Computed values

Q: What does DFT-PBE give for zinc blende gallium antimonide (+2% isotropic strain within the (001) plane)?
A: The computed band gap is 0.00 eV.
In the lab, unstrained GaSb (sphalerite, F-43m) shows a band gap of 0.72 eV.